Computed values

compound & case & method & remark & segregation energy from an interstitial site in bulk Si (negative if bound) (most stable site) [eV] \\
\hline
interstitial Cu at the Σ5 (210)[001] symmetric tilt grain boundary in diamond-cubic Si & charge +1, one solute atom per 0.99 nm² & HSE06 & not checked against measurements; no finite-size charge correction & -0.51 \\